Formula & Symmetry & System & Method & Density of states within about 0.4 eV of the Fermi energy [states/eV per atom] & Spin polarisation in the vicinity of the Fermi level [%] & net spin magnetization integrated over the cell [μB] & Maximum local spin moment [μB] \\
\hline
orthorhombic VCl$_2$I & Amm2, No. 38 & Pb$_{V}$, site fraction 1/8 & rVV10 & 0.581 & 94.08 & 13 & 1.865 \\